Computed values

clean Co(0001), O atom (bonded to S) of intact adsorbed MeSO3H, 1.19 nm⁻² coverage / r²SCAN on r²SCAN+rVV10 geometries (remark: at best metastable, as a reacted form is lower) / Bader charge of O (ground state) -1.30 e / Bader charge of O (with the core hole, counting its charge) -0.76 e / adsorbate's gain of Bader electrons with the core hole (which overstates the charge transfer) 0.40
diffusion of the pair of substitutional Cl and a vacancy on Co sites along the coincidence interface of Si-terminated CoSi2(111) with Si-terminated 3C-SiC(111), near-coincidence 9:13 cell, rotated through 13.9°, SiC layer under 1.5% and 1.5% in-plane strain / RPBE (remark: the same calculation in r2SCAN missed its lab check; an idealized interface; a path might leave an antisite behind; a lower path may exist) / migration barrier (along [-101]) 2.59 eV / migration barrier (along [1-21]) 2.59 eV / migration barrier in the easiest direction minus the bulk's 0.23 eV / migration barrier in the easiest direction minus the bulk's, plus the segregation energy -2.05 eV
SiBr₂Cl₂* → SiBrCl₂* + Br* on the Mo/Si-terminated (110) surface of tetragonal MoSi₂ / rev-vdW-DF2 (remark: not checked against measurements) / reaction energy (each species adsorbed separately) -0.52 eV
W diffusion along the symmetric tilt grain boundary of hcp Ru with boundary plane (112̄3) and tilt axis [11̄00] / DFT (r2SCAN) (remark: this method missed its lab check; may depend on the cell's width) / activation energy in the easiest direction minus the bulk's -2.51 eV / activation energy in the easiest direction minus the bulk's, plus the segregation energy -2.81 eV
rutile TiO2 in P42/mnm, Hg on Ti's site, net spin 0 μB at charge +2 and 1 μB at charge +1 / HISS + one-dimensional multiphonon theory with HSE06 coupling (remark: one charge is never the lowest (negative U); depends on the cell's size; the host also self-traps holes; other routes probably dominate; such values missed their lab check badly, and real capture can be far faster) / direct multiphonon capture cross-section at 300 K (hole capture at charge +1) 4.1e-17 cm²
uncovered (010) surface of beta-phase Ga₂O₃, etch step *OH + *OH → *O + H2O(g) (H2O forming from OH and a neighbouring OH; once the site has reacted with 2 HF), cell area 1.37 nm² / r²SCAN+rVV10 (remark: the initial surface may have a lower form; the surface is metastable, as it has a lower form) / zero-point correction to the reaction energy (to the separated products) -0.11 eV
(101̄4) MnCl₂ surface, reaction Mn* + PEt3(g) → Mn(PEt3)* at a top Mn atom (originally bonded to 5 Cl), 1.58 nm² supercell / HSE06-D3(BJ)//r²SCAN+rVV10 (remark: not checked against measurements) / reaction energy of the ligand's uptake -1.54 eV
Ge-doped AlSb (F-43m, 2.7×10²⁰ cm⁻³, 1.56% of Sb sites substituted), periodic dopant array, charge state q = 0, cell fixed to the undoped r2SCAN+rVV10 lattice, no SOC / TASK on r²SCAN geometries (remark: not checked against measurements) / shift of the valence band edge on doping (aligned at the host's cores) 0.052 eV / spectral weight kept by the valence band edge 97 % / share of the valence band edge on Ge 2.7 % / shift of the conduction band edge on doping (aligned at the host's cores) 0.024 eV / spectral weight kept by the conduction band edge 100 % / share of the conduction band edge on Ge 0.3 %